First-principles data

Au7In2SnBi2 (space group C2/m) by DFT (r2SCAN) => N(EF) with SOC 0.35 per eV per atom
Ba2ZnSbS5 (space group Cmc21) by r2SCAN+rVV10 => electric field gradient Vzz at Zn 7.25 ×10²¹ V/m², EFG asymmetry parameter η at the Zn site 0.37, unsigned quadrupole coupling constant (QCC) of Zn 21.4 MHz, highest pure quadrupole resonance frequency of zinc 6.25 MHz, electric field gradient Vzz at Sb -10.1 ×10²¹ V/m², EFG asymmetry parameter η at the Sb site 0.16
B1 Cl1 Ho4 O7 (space group P2₁/c) by DFT (r2SCAN) => Bader volume averaged over Ho sites 13.3 Å3, Bader volume averaged over B sites 1.5 Å3, Bader volume averaged over O sites 13.8 Å3, Bader volume averaged over Cl sites 26.8 Å3
B2 Ru5 Ta2 Zn1 (space group P4/mbm) by DFT (r2SCAN) => formation energy -0.50 eV per atom